DFT results

Compound; System; Functional; Total spin population on the B atoms [electrons]; Total spin population on the N atoms [electrons]
cubic BN; N_B, charge state +1, total spin 1/2, approximate point group C3v; DD-PBE0 on HSE06 geometries; 0.04; 0.96